Calculated properties

rMS-RPBEl gives NbCu2 in I4/mmm (on the lattice of NbPt2) a calculated band gap of 0.0 eV. HSE06 hybrid DFT predicts that the cesium zinc phosphide CsZnP in P63/mmc, #194 has a calculated band gap of 1.1 eV. SOGGA gives HfTaSi in Ima2 a calculated band gap of 0.0 eV. r2SCAN+D3(BJ) predicts that trichloroborane (BCl3) in P63/m, #176 (at a pressure of 2 GPa) has a calculated band gap of 4.7 eV. AM05 gives the scandium nickel germanide Sc2Ni2Ge in Immm, #71 (+3% equibiaxial strain in (010)) a calculated band gap of 0.0 eV. BLYP predicts that BaPbNb2N2O4 in I4mm, #107 has a calculated band gap of 1.3 eV. r2SCANh gives ScInGaAl3P6 in P3, #143 a calculated band gap of 2.6 eV. DFT-LDA gives Sr2SiSe5 in Cm a calculated band gap of 0.6 eV. HISS gives Lu2ScSn3O6 in C2/m a calculated band gap of 0.0 eV. HSE06 hybrid DFT gives Zn3S2Te in I-4m2, #119 (-1% [001] uniaxial strain) a calculated band gap of 2.2 eV. In experiments on Zn2SiO4 (willemite, R-3) at ambient pressure, the band gap is 5.4 eV. HSE06 hybrid DFT predicts that Zn2SiO4 in I-42m (at 3 GPa) has a calculated band gap of 4.7 eV. OFR2 gives antiperovskite Li3OI a calculated band gap of 4.2 eV. HSE06 hybrid DFT predicts that ordered WSi0.5Ge0.5 in P2/m, #10 (using the Ti2SiGe cell parameters) has a calculated band gap of 0.0 eV. RS-DDH gives Cs3TlF4 in R3m (+2% biaxial strain in the (0001) plane) a calculated band gap of 7.0 eV. r2SCAN meta-GGA gives BaSrAg4Ge2Si2 in Amm2, #38 (+4.5% (001) biaxial strain, out-of-plane dimension fixed) a calculated band gap of 0.0 eV. r2SCAN+D3(BJ)-ATM predicts that the vanadium gallium nitride V3GaN in Cmcm, #63 has a calculated band gap of 0.0 eV. vdW-DF3-opt2 predicts that Ti2MoWGe4Si4 in C222 has a calculated band gap of 0.0 eV. r2SCAN+SOC gives the calcium lead telluride Ca4PbTe5 in I4/mmm, #139 a calculated band gap of 0.9 eV. r2SCAN-L predicts that CoCN2 in P63/mmc (remark: doubtful: a missing or small moment may come from starting with too little spin, or none) has a calculated band gap of 0.0 eV. RS-DDH gives the scandium indium oxide ScInO3 in Pna21, #33 a calculated band gap of 4.8 eV. HSE06 hybrid DFT gives NbMoGe4 in C2/m a calculated band gap of 0.0 eV. GGA-PBEsol predicts that Sc2Zn intermetallic in I4/mmm, #139 (using the Hf2Zn cell parameters) has a calculated band gap of 0.0 eV. Experimentally, unstrained Y2O3 (Ia-3) has a band gap of 5.6 eV (approximate value). HSE06 hybrid DFT gives A-type yttria (+2.4% equibiaxial strain in (0001)) a calculated band gap of 5.6 eV. HSE06 hybrid DFT gives HfZr3CN3 in Pm-3m, #221 a calculated band gap of 0.0 eV.